Calculated properties

The Sc(Hf)-C(O) associate in baddeleyite-type HfO2 (ground-state configuration in each charge state) was studied in r²SCAN (remark: the supercell may bias an open shell's anisotropy; not checked against measurements), where its slope of the formation energy with tensile biaxial strain in the (001) plane (charge +2, Fermi level at the valence band top) equals -45 meV/% and its slope of the formation energy with tensile strain under uniaxial stress along [100] (charge +2, Fermi level at the valence band top) equals 25 meV/%.
The Si(Ga)-Fe(Ga) associate in monoclinic Ga2O3 (ground-state configuration in each charge state) was studied in HSE06 (remark: the supercell may bias an open shell's anisotropy; not checked against measurements), where its slope of the formation energy with tensile biaxial strain in the (001) plane (charge 0) equals -31 meV/% and its slope of the formation energy with tensile strain under uniaxial stress along [100] (charge 0) equals -13 meV/%.
The Mg(Al)-Mg(Al) associate in corundum (Al2O3) (ground-state configuration in each charge state) was studied in DD-r2SCAN (remark: the spin is unsure; the supercell may bias an open shell's anisotropy; not checked against measurements), where its slope of the formation energy with tensile biaxial strain in the (001) plane (charge +1, Fermi level at the valence band top) equals -229 meV/%, its slope of the formation energy with tensile strain under uniaxial stress along [100] (charge +1, Fermi level at the valence band top, minimum over orientations) equals -109 meV/% and its slope of the formation energy with tensile strain under uniaxial stress along [100] (charge +1, Fermi level at the valence band top, maximum over orientations) equals -45 meV/%.
Within r²SCAN, Tc on Sn's site in rutile SnO2 [P42/mnm] (in its lowest form at each charge) (remark: the supercell may bias an open shell's anisotropy; not checked against measurements) is found to have a slope of the formation energy with tensile biaxial strain in the (001) plane (charge 0) of 40 meV/% and a slope of the formation energy with tensile strain under uniaxial stress along [100] (charge 0) of 8 meV/%.